DFT results

Task: estimate the optB88-vdW result for Re2SSe3 in P-1 (remark: doubtful: it includes the strain energy of another functional's geometry).
Answer: formation energy -0.44 eV per atom

Q: What does HISS+SOC give for the (11-20) face of Pb3CdS2Se2 in R-3m (10.4 Å film)?
A: The theoretical smallest direct gap is 0.859 eV.

Task: estimate the TASK result for the (111) face of Mg2RuH6 in Fm-3m (3.8 Å film).
Answer: theoretical smallest direct gap 4.387 eV

Q: What does PET-OMat-S (machine-learned potential) give for Mn5Fe5Ga2 in C2/m?
A: The formation energy is -0.03 eV per atom.

Q: What does PBEsol give for the point defect Ag_Cu in η-Ti4Cu2O (1 in 8)?
A: The a-axis lattice constant is 11.36 Å, the average of the 12 shortest interatomic distances from the doping site is 2.746 Å and the per-atom volume change ΔV/V0 is 1.591 %.

Task: estimate the HSE06 result for a neutral Cd interstitial in K2CdSn in Cmcm (32-atom cell, from the pure elements) (remark: doubtful: it includes the strain energy of another functional's geometry).
Answer: E_form 1.27 eV

Q: What does r2SCAN give for the point defect v_Al⁰ in Zr3IrRhNiAl3 in P3 (27-atom cell)?
A: The mean radial displacement of the defect's first coordination shell (positive outward) is -0.015 Å and the max. displacement of host atoms is 0.208 Å.

Q: What does r2SCAN+SOC give for Zr3Ir2PdAl3 in P-62m?
A: The density of states within about 0.2 eV of the Fermi energy is 0.409 states/eV per atom.

Task: estimate the SOGGA result for the (110) face of TaRhAl2 in P4/mmm (4.1 Å film) (remark: doubtful).
Answer: density of states within about 0.2 eV of the Fermi energy 0.610 states/eV per atom

Task: estimate the HSE06 result for the (311) surface of PaO2 in Fm-3m (8.1 Å film).
Answer: work function 2.91 eV

Task: estimate the r2SCAN result for the point defect Co_In in TlSe-type In0.5Ga0.5Te (1 in 8) (remark: doubtful: the cell's symmetry or starting geometry may have kept it from a lower structure).
Answer: ΔE_sub 3.09 eV

Q: What does r2SCAN give for the point defect Li_Zn (site 2 of 2) in CdHg2Zn2Te5 in P1 (1 in 6)?
A: The ΔE_sub is -0.44 eV.